DFT results

At the HISS level, Ir incorporated on the Ti sublattice in rutile (TiO$_{2}$) (total magnetization (μB): 1 for q = 0, 0 for q = -1) (remark: depends on the cell's size; such values missed their lab check) shows a vertical emission energy if radiative (electron capture at charge 0) of 1.00 eV and a vertical photoionization energy (electron release from charge -1) of 2.51 eV.
At the ωB97X-D3(BJ) level, gas-phase Ti(CH$_{3}$CH(CH$_{3}$)O)4 + HI → Ti(CH$_{3}$CH(CH$_{3}$)O)3I + CH$_{3}$CH(CH$_{3}$)OH shows a reaction entropy at 298 K and 1 bar of 33.1 J/(mol K) and a zero-point contribution to the reaction enthalpy of 14.1 kJ/mol.
At the ωB97M-V/SMD//B3LYP-D4 with no outer waters level, the aqueous conversion of [Ba(C6H4O2)(H2O)6] (distorted dodecahedral, singlet, ligand bound by 2 phenolic O) to [Ba(C6H4O2)(H2O)5] (capped trigonal prismatic, singlet, ligand bound by 2 phenolic O) (balanced by liquid water; ligand, in any protonation state: catecholate) (remark: not checked against measurements) shows a standard Gibbs energy change at 25 °C of -4.3 kJ/mol.
At the ωB97M-V/SMD//B3LYP-D4 level, the second intermediate (Int2) for NH$_{2}$O⁻ attack on Si(GeH$_{3}$)$_{2}$(OH)-GeH$_{3}$ (a cluster representing SiGe) leading to Si–Ge bond rupture in water (3 further explicit waters, etchant at 1 mol/L, associative path; at this point: with the bond broken and a new group on the center) shows an intrinsic atomic orbital charge on the central Si of 1.07 e and an intrinsic atomic orbital charge on the leaving Ge of -0.36 e.
At the HSE06-D3(BJ)//r²SCAN+rVV10 with a ωB97M-V cluster correction level, the reaction GeH3SiH3(g) → GeH3* + SiH3* (dissociative adsorption) at the two atoms of one dimer (bare Si and bare Si) on otherwise chlorine-covered, 2×1-reconstructed (001) surface of silicon (cell area 2.36 nm²) (remark: r2SCAN+rVV10 missed its lab check on barriers; a lower path may exist) shows an activation barrier (from the adsorbed state) of 1.02 eV, a transition-state energy (relative to the separated reactants) of 0.18 eV and a reverse barrier of 2.93 eV.
At the rev-vdW-DF2//r²SCAN+rVV10 level, the reaction N-Ga(NMe2)2* + NH3 → N-Ga(NH2)(NMe2)* + HNMe2 (co-reactant's ligand exchange; following N-H* + Ga(NMe2)3 → N-Ga(NMe2)2* + HNMe2; the grafted Ga is bonded to one NH and one NH2 of the surface) on (10-10)-oriented GaN functionalized with a single NH$_{2}$ at every surface Ga site and a single H at every surface N site (cell area 0.99 nm²) (remark: r2SCAN+rVV10 missed its lab check on barriers; a higher saddle may lie on the way; the path ends above the lowest product, and the step's own rise may be far lower) shows an overall barrier (largest rise from any state to a later one, desorption included) of 1.35 eV.
According to RPBE, helium interstitial at an edge dislocation with Burgers vector b = 1/2⟨110⟩ in Ni (Fm-3m) (slip vector 1/2⟨110⟩ on (111), line sense along ⟨112⟩, one defect per 8.7 Å of dislocation length) has a distance from He to its nearest atom (in the bulk) of 1.79 Å, a Löwdin charge of He (in the bulk) of 0.12 e and a Hirshfeld moment of He (in the bulk) of 0.01 μB.
At the ωB97X-D3(BJ) level, the transition state of the gas-phase oxidative addition Rh(Me-amd)(CO)2 + N2H4 → Rh(Me-amd)(NH2)2(CO)2 (singlet path; Me-amd: N,N'-dimethylacetamidinate) (remark: spin-contaminated) shows a magnitude of the imaginary frequency of 685 cm-1, a total Hirshfeld charge on the first reactant's atoms of 0.05 e and a magnitude of the net spin population on the first reactant's atoms of 0.33.
According to rev-vdW-DF2 on r²SCAN+rVV10 geometries, one Kr atom in a-Ga$_{2}$O$_{3}$ (min.-energy site, 1 cell, d(center–nearest atom) = 0.7 Å in pristine glass, min. contact d(Kr···O) = 2.74 Å) (remark: not checked against measurements; a learned potential made the glass; bonds of the glass change) has a solution energy (from the free gas, negative if bound) of 1.92 eV.
According to DD-PBE0 on HSE06 geometries, the complex formed by a Cu interstitial defect and Y incorporated on the Hf sublattice in monoclinic HfO$_{2}$ (P2$_{1}$/c) (charge -1, spin 1/2, about C1 symmetry, nucleus: O with 4 Hf at 2.10 to 2.32 Å and 1 Cu at 2.19 Å, 2.19 Å from the atom with the most spin) (remark: this charge is never the stable one) has an isotropic ¹⁷O hyperfine coupling a of -52.5 MHz, an axial ¹⁷O hyperfine coupling b (A∥ = a + 2b) of -10.6 MHz, a quadrupole coupling eQVzz/h of ¹⁷O of 1.35 MHz and a net spin on the atom (in its Voronoi cell) of 0.075 electrons.
At the r²SCAN+rVV10 level, polar orthorhombic (Pca21) HfO2 with Se on 1.56% of the anion sites (stress-free, Hf32O63Se cell, single domain, axis 1 the long one and 3 along the polarization as counted from fluorite) (remark: not checked against measurements) shows an elastic constant C11 of 398 GPa, an elastic constant C22 of 399 GPa, an elastic constant C33 of 387 GPa, an elastic constant C23 of 132 GPa, an elastic constant C13 of 114 GPa and an elastic constant C12 of 159 GPa.
At the harmonic transition-state theory on RPBE//rev-vdW-DF2 level, the reaction SiH$_{3}$CH$_{3}$* → SiH$_{2}$CH$_{3}$* + H* on Si-terminated Mo$_{3}$Si(110) precovered with 7.4 CH$_{3}$ per nm² (supercell area of 1.35 nm²) (remark: the layer rearranges into a higher form than its reference, and a lower one may exist; the layer has a lower arrangement that the search missed; the reactant is unbound in this method, so this means little) shows a log10 of the forward rate constant in s⁻¹ (200 °C) of 10.7, a log10 of the forward rate constant in s⁻¹ (300 °C) of 11.2 and a log10 of the forward rate constant in s⁻¹ (400 °C) of 11.5.
At the ωB97M-V/C-PCM//B3LYP-D4 level, the aqueous cleavage of the Si-N bond of Si(OSi(OH)3)(OH)2-NHSiH3 (a cluster model of nitride with silica on it) by HO2⁻ (keeping its O-O bond) (microsolvated by 3 extra waters, 1 mol/L etchant, associative route) (remark: this method missed its lab check) shows a Gibbs energy of the reactant complex relative to the separated reactants (25 °C) of -29.2 kJ/mol, a Gibbs energy of the first transition state relative to the separated reactants (Si-O forms, 25 °C) of -0.1 kJ/mol, a Gibbs energy of the first intermediate relative to the separated reactants (adduct, 25 °C) of -17.4 kJ/mol, a Gibbs energy of the second transition state relative to the separated reactants (H transfer, 25 °C) of 13.4 kJ/mol, a Gibbs energy of the second intermediate relative to the separated reactants (adduct, 25 °C) of -9.6 kJ/mol and a Gibbs energy of the third transition state relative to the separated reactants (Si-N breaks, 25 °C) of -6.2 kJ/mol.
At the non-spin-polarized r²SCAN+rVV10//rev-vdW-DF2 in VASP level, the reaction Al(CH3CH(CH2)CH3)* → Al* + CH3CH(CH2)CH3* on RuAl(110) (remark: the same calculation in rev-vdW-DF2 missed its lab check; these minima needn't be the lowest) shows a forward barrier from the local minimum just before the transition state of 0.572 eV and a reverse barrier from the local minimum just after the transition state of 0.373 eV.
According to RPBE//r²SCAN+rVV10, the removal of one surface atom as GaH3(g) on GaAs(110) surface carrying 4.4 adsorbed hydrogen atoms per nm², with no adsorbates beforehand (1.35 nm² supercell) (remark: not checked against measurements; an upper bound) has a removal energy (at the easiest site found, with any ligands taken from the surface) of 2.95 eV.
According to r²SCAN+rVV10, the etch step *NbO + *F → NbOF(g) (the Nb is an adatom, and takes F from the terrace) on Nb(110) + 0.8 F nm⁻² (terrace) (1.23 nm² supercell) (remark: not checked against measurements; a higher saddle may lie on the way) has an activation barrier of 0.37 eV.